compound  space group  case  theory  remark  result
Fe14AlGe  Cmmm  -  GGA-PBEsol  -  bulk modulus B 174 GPa
AgPO3 (silver(I) metaphosphate)  R-3, rhombohedral  -  DFT-LDA  -  bulk modulus B 174 GPa
SnGe2Si5  Pmm2, orthorhombic  -  GGA-PBEsol  -  calculated electronic band gap 0.21 eV
Cr3Fe  Cmcm, orthorhombic  -  PET-OMat-S (machine-learned potential)  -  volume 11.4 Å³/atom
Mg2Cd3Se3Te2  R3m, rhombohedral  biaxial ε∥ = -1.5%, (10-10) plane  GGA-PBEsol  doubtful: the gap is so narrow that the bands may be inverted  direction-averaged hole mass mh (harmonic mean) 0.228 mₑ
Co5CuP  P4/mmm, tetragonal  -  r²SCAN  -  volume 11.3 Å³/atom
Tl2TeCl4I2  I4/m, tetragonal  -  PET-OMat-S (machine-learned potential)  -  volume 36.3 Å³/atom
MgSc2N  P6_3/mmc, hexagonal  biaxial ε∥ = +3%, (0001) plane  r²SCAN  -  length of lattice vector a 3.335 Å; c-axis lattice parameter 15.61 Å; crystallographic density Dx 2.833 g/cm^3; average nearest-neighbor distance ⟨dNN⟩ 2.529 Å; min. Mg–1NN distance 3.327 Å; d_max from Mg to its first coordination shell 3.335 Å